First-principles data

HSE06 predicts that diindium sulfide [Cmcm] ((001) in-plane biaxial strain of -1.5%) has a volume per atom of 24 Å^3/atom.